| formula | case | method | remark | E_vac − EF [eV] |
|---|---|---|---|---|
| Ni5Si | (010) film, about 11 Å thick | DFT-LDA | doubtful | 4.36 |